{"formula": "Ir(111) with a terrace F density of 8.8 per nm²", "case": "etch step *IrF4 + *F → IrF5(g) (the Ir is an adatom, and takes F from the terrace), in-plane supercell area: 1.02 nm2", "xc": "RPBE//r2SCAN+rVV10", "remark": "not checked against measurements; its electronic state is in doubt; the initial surface has a lower form; the open-shell product is less sure", "reaction energy to the separated products [eV]": 1.28}
{"formula": "the reaction CCHCHC* → CHCHC* + C* on Ru(0001)", "xc": "rev-vdW-DF2", "remark": "not checked against measurements", "ΔEr (each adsorbed species calculated separately) [eV]": 0.28}
{"formula": "the reaction Rh(Cp)* → Rh(cyclo[CCHCHCHCH])* + H* on Al/Rh-terminated RhAl(110)", "xc": "optB88-vdW//rev-vdW-DF2", "remark": "this method puts whole depositions too far uphill", "ΔEr (each adsorbed species calculated separately) [eV]": 0.84}
{"formula": "reaction of adsorbed HI with adsorbed O to form adsorbed OH and adsorbed I on copper (111)", "xc": "optB88-vdW//rev-vdW-DF2", "remark": "not checked against measurements", "ΔEr (each adsorbed species calculated separately) [eV]": -2.12}
{"formula": "CH₂C(O)CHC(C)O(a) → CH₂C(O)CHCC(a) + O(a) on the Co(0001) facet", "xc": "RPBE//rev-vdW-DF2", "remark": "not checked against measurements", "ΔEr (each adsorbed species calculated separately) [eV]": -0.66}
{"formula": "adsorbate-free m-HfO₂(1̄11)", "case": "ligand transfer O* + PCl3 → O-PCl2* + Cl*, which hands Cl to a top Hf atom (originally bonded to 6 O), in-plane supercell area: 1.31 nm2", "xc": "RPBE//r2SCAN+rVV10", "remark": "not checked against measurements; the ligand ends on another atom", "energy of reaction, separated reactants to product [eV]": -1.11, "reaction energy from the separated reactants to the product, at the best site found [eV]": -1.06}
{"formula": "reaction HCl* → Cl* + H* on Si-terminated tetragonal MoSi2(112) precovered with 8.1 Cl per nm²", "case": "periodic surface cell of 1.24 square nanometres", "xc": "optB88-vdW//rev-vdW-DF2", "remark": "not checked against measurements; the surface itself rearranges; the layer rearranges into a lower form than its reference; the layer has a lower arrangement that the search missed; may include a further rebuilding of the surface", "ΔEr (each adsorbed species calculated separately) [eV]": -0.18}
{"formula": "strained Si(001)-2x1:H (−1.5% in-plane, negative for compression)", "case": "reaction H* + H* → H2(g) (recombinative desorption; both atoms leave one Si atom) with both atoms from the first of two neighbouring top atoms that aren't dimerised (SiH-H and SiH-H), 2.29 nm² simulation cell", "xc": "HSE06-D3(BJ)//r2SCAN+rVV10", "remark": "not checked against measurements", "reaction energy to the separated products [eV]": 1.70, "reaction energy to the adsorbed products, before desorption [eV]": 1.63, "desorption energy of the gaseous product [eV]": 0.07}
{"formula": "the reaction Ni(Me-amd)* → Ni* + Me-amd* on Ni/Si-terminated NiSi(111)", "case": "Me-amd: N,N'-dimethylacetamidinate", "xc": "rev-vdW-DF2", "remark": "this method puts whole depositions too far uphill", "ΔEr (each adsorbed species calculated separately) [eV]": -0.07}
{"formula": "NbCl₃(ads) → NbCl₂(ads) + Cl(ads) on Si-terminated NbSi₂(101̄2)", "xc": "r2SCAN+rVV10//rev-vdW-DF2", "remark": "this method puts whole depositions too far uphill; the surface itself rearranges", "ΔEr (each adsorbed species calculated separately) [eV]": 0.03}
{"formula": "Ta(NH₃)I(ads) → Ta(NH₂)I(ads) + H(ads) on ε-TaN(101̄1) (N termination)", "xc": "RPBE//rev-vdW-DF2", "remark": "this method puts whole depositions too far uphill", "ΔEr (each adsorbed species calculated separately) [eV]": -1.39}
{"formula": "the reaction cyclo[CH(SiI)CHCHCHCH]* → (Cp)* + SiI* on Ru/Si-terminated CsCl-type RuSi(110)", "xc": "rev-vdW-DF2", "remark": "not checked against measurements", "ΔEr (each adsorbed species calculated separately) [eV]": 0.46}
{"formula": "Hf₂Si₂O₅N₂ in the amorphous state", "case": "reaction Hf-N + HF → Hf-F + H-N of one molecule with one Hf-N bond, for a representative 2.22 Å bond between the Hf under attack (bound to 3 O, 4 N) and the leaving-group N (bound to 4 Hf, at 94°, 112° and 113° to the bond)", "xc": "rev-vdW-DF2 on r2SCAN+rVV10 geometries", "remark": "the same calculation in r2SCAN+rVV10 missed its lab check on reaction energies; a learned potential made the glass; other bonds change too; the search is unsure in glasses with a metal; the molecule splits at another bond first; the attacked bond doesn't fully break", "reaction energy relative to the gas-phase molecule and the pristine glass (negative = exothermic) [eV]": -0.52}
{"formula": "reaction H₂O* + Br* → HBr* + OH* on Mo(110) precovered with 6.2 Br per nm²", "case": "periodic surface cell of 1.12 square nanometres", "xc": "rev-vdW-DF2", "remark": "not checked against measurements", "ΔEr (each adsorbed species calculated separately) [eV]": 1.08}
{"formula": "reaction Ti(N(CH3)2)4* → Ti(CH3NCH2)(N(CH3)2)3* + H* on Si-terminated TiSi(210) (axes b < c < a)", "xc": "optB88-vdW//rev-vdW-DF2", "remark": "this method puts whole depositions too far uphill", "ΔEr (each adsorbed species calculated separately) [eV]": 0.19}
{"formula": "CHC(CF₃)O* + O* → CC(CF₃)O* + OH* on Rh(211)", "xc": "RPBE//rev-vdW-DF2", "remark": "not checked against measurements", "ΔEr (each adsorbed species calculated separately) [eV]": -0.52}
{"formula": "elementary step CHC* → CH* + C* on CoSi(100) with mixed Co/Si termination", "xc": "optB88-vdW//rev-vdW-DF2", "remark": "not checked against measurements; the surface itself rearranges", "ΔEr (each adsorbed species calculated separately) [eV]": 0.56}
{"formula": "SiH₂OCH(CH₂N(CH₃)₂)(CH₃)* → SiHOCH(CH₂N(CH₃)₂)(CH₃)* + H* on the Ni-terminated δ-Ni₂Si(100) surface (b < a < c)", "xc": "rev-vdW-DF2", "remark": "not checked against measurements", "ΔEr (each adsorbed species calculated separately) [eV]": 0.31}
{"formula": "CH₂-bridged OSG (SiCOH) with CH₂ at 25% of the bridging sites (modeled as Si₃₂C₁₆O₄₈H₃₂)", "case": "reaction Si-O + H2 → Si-H + H-O of one molecule with one Si-O bond, 3-bond average, typical sites", "xc": "rev-vdW-DF2 on r2SCAN+rVV10 geometries", "remark": "the same calculation in r2SCAN+rVV10 missed its lab check on reaction energies; the glass is a bond-switching model", "reaction energy relative to the gas-phase molecule and the pristine glass (negative = exothermic) [eV]": 1.70}
{"formula": "amorphous Ta2O5 with 4.7 OH per nm²", "case": "reaction O-H* + Ru(tmm)(CO)3 → O-Ru(CO)3(tmm·H)* (Ru(tmm)(CO)3 = tricarbonyl(trimethylenemethane)ruthenium) at a full inhibitor layer of butanethiol (bound by BuSH + OH* → C4H9S* + H2O; 3.1 per nm²), less one molecule per cell,, 1.27 nm² cell", "xc": "optB88-vdW//r2SCAN+rVV10", "remark": "not checked against measurements; one patch of a glass that a learned potential made; the slab has a lower form", "reaction energy to the adsorbed products, relative to the separated reactants [eV]": -1.20}
{"formula": "CHC(ads) → CH(ads) + C(ads) on Si-terminated CoSi₂(111)", "xc": "RPBE//rev-vdW-DF2", "remark": "not checked against measurements; the surface itself rearranges", "ΔEr (each adsorbed species calculated separately) [eV]": 1.67}
{"formula": "otherwise clean 2×1 surface of fully strained Si₀.₅Ge₀.₅(001) on Si, in-plane strain −2.0%", "case": "reaction SiH2* → SiH* + H* (decomposition of an adsorbed fragment; the group's H moves to a surface Ge atom that is bonded to its site) bridging neighbouring atoms of two dimers in one row (Si and Si), 2.36 nm² simulation cell", "xc": "RPBE//r2SCAN+rVV10", "remark": "not checked against measurements; one random arrangement of the alloy; the reference surface relaxed to a lower form", "reaction energy [eV]": 0.56, "reaction energy for forming the product at the most favourable site found [eV]": 0.12}
{"formula": "CH₃CH₂CH₂(ads) → CH₃CH₂CH(ads) + H(ads) on Al-terminated Al₃Ta(110)", "xc": "optB88-vdW//rev-vdW-DF2", "remark": "not checked against measurements", "ΔEr (each adsorbed species calculated separately) [eV]": 0.57}
{"formula": "clean W(110) surface", "case": "reaction MoCl5 → MoCl4* + Cl* at a full inhibitor layer of methanethiol (bound by MeSH → CH3S* + ½ H2; 8.1 per nm²), less one molecule per cell,, 1.48 nm² periodic slab model", "xc": "optB88-vdW//r2SCAN+rVV10", "remark": "not checked against measurements; a product has no bond to the surface, and might desorb; the reference layer relaxed to a lower form", "reaction energy to the adsorbed products, relative to the separated reactants [eV]": -1.41}
{"formula": "CH₃N(CH)CH₃* → N(CH₃)₂* + CH* on Al/Ni-terminated NiAl(110)", "xc": "r2SCAN+rVV10//rev-vdW-DF2", "remark": "not checked against measurements", "ΔEr (each adsorbed species calculated separately) [eV]": -0.02}
{"formula": "step in which adsorbed H₂O and adsorbed I react to give adsorbed HI and adsorbed OH on Al/Co-terminated CoAl(110)", "xc": "rev-vdW-DF2", "remark": "not checked against measurements", "ΔEr (each adsorbed species calculated separately) [eV]": 1.10}
{"formula": "the reaction CH2CCHCCH2* → CH2CCHCCH* + H* on Al-terminated RuAl(100)", "xc": "optB88-vdW//rev-vdW-DF2", "remark": "not checked against measurements", "ΔEr (each adsorbed species calculated separately) [eV]": 0.42}
{"formula": "amorphous SiO₂ with 4.1 OH per 100 Å² of surface", "case": "reaction OH* + HCOOH → O2CH* + H2O, 1.45 nm² periodic slab model", "xc": "HSE06-D3(BJ)//r2SCAN+rVV10", "remark": "not checked against measurements; one patch of a glass that a learned potential made; other bonds change too; the slab has a lower form", "reaction energy to the adsorbed products, relative to the separated reactants [eV]": -0.45, "net reaction energy with reactants and products at infinite separation [eV]": 0.09, "desorption energy of the gaseous by-product [eV]": 0.54}
{"formula": "the reaction Zn(Me-amd)* → Zn* + Me-amd* on Ni(111)", "case": "Me-amd: N,N'-dimethylacetamidinate", "xc": "RPBE//rev-vdW-DF2", "remark": "this method puts whole depositions too far uphill", "ΔEr (each adsorbed species calculated separately) [eV]": 0.00}
{"formula": "Al(111) with a terrace H density of 8.2 per nm²", "case": "etch step *AlH2 + *H → AlH3(g) (the Al is an adatom, and takes H from the terrace), in-plane supercell area: 1.10 nm2", "xc": "rev-vdW-DF2//r2SCAN+rVV10", "remark": "not checked against measurements", "reaction energy to the separated products [eV]": 0.51, "reaction energy to the adsorbed products, before desorption [eV]": -0.36, "product desorption energy [eV]": 0.86, "reaction energy to the most stable adsorbed product state found [eV]": -0.51, "desorption energy of the gaseous product relative to its most stable adsorbed state found [eV]": 1.01}
{"formula": "borophosphosilicate glass (Si₂₈B₆P₄O₇₅, B:P:Si = 3:2:14)", "case": "reaction P=O + NH3 → P(NH2)-OH of one molecule with one P=O bond, attack on P at one representative 1.45 Å double bond whose O is attached to 1 P, with P–O distances of 1.45, 1.56, 1.57 and 1.58 Å around the attacked atom", "xc": "r2SCAN on r2SCAN+rVV10 geometries", "remark": "the same calculation in r2SCAN+rVV10 missed its lab check on reaction energies; the glass is a bond-switching model", "reaction energy relative to the gas-phase molecule and the pristine glass (negative = exothermic) [eV]": 0.80}
{"formula": "*CCHCHCCHC → *CHCCHCHC + *C on C49-TiSi₂(021) (Si-terminated, cell axes a < c < b)", "xc": "rev-vdW-DF2", "remark": "not checked against measurements", "ΔEr (each adsorbed species calculated separately) [eV]": -0.23}